{"compound": "rhombohedral MnNiAc₂O₆", "space_group": "#148", "system": "transition: Curie", "method": "r2SCAN+U fit to orders", "mean-field Curie temperature by the fit to orders [K]": 497, "Curie-Weiss temperature by the fit to orders [K]": 461, "magnon bandwidth by the fit to orders [meV]": 239, "spin-wave stiffness by the fit to orders [meV Å²]": 191}